DFT results

When BeMg2TeSeS (Cm) is calculated with DFT-HSE06, the ΔE_mix vs. Cm BeMg2Te2Se and Cm BeMg2SeS2 is -16.20 meV per atom.